bixbyite yttrium oxide, diffusion of the N_O-V_O complex, q = +1
functional: DFT-HSE06
remark: this method missed its lab check
migration barrier (in all three dimensions): 1.39 eV